Compound, Symmetry, System, Functional, Surface energy [J/m2]
KBiO2, C2/c, "(100) surface, 12.8 Å film", hybrid DFT (HSE06), 0.43